First-principles data

[DFT (HSE06)] rhombohedral Ba2MnB6O12 [R-3]: Eg (HSE06 starting point for G₀W₀) = 5.09 eV
[DFT (HSE06)] orthorhombic Ti2VO4 [Fdd2]: Eg (HSE06 starting point for G₀W₀) = 1.40 eV
[DFT (HSE06)] monoclinic CoO2 [C2/m]: Eg (HSE06 starting point for G₀W₀) = 2.10 eV
[DFT (HSE06)] spinel ZnFe2O4 [Fd-3m]: Eg (HSE06 starting point for G₀W₀) = 2.82 eV
[DFT (HSE06)] Ba2CuF6 [Cmce]: Eg (HSE06 starting point for G₀W₀) = 4.66 eV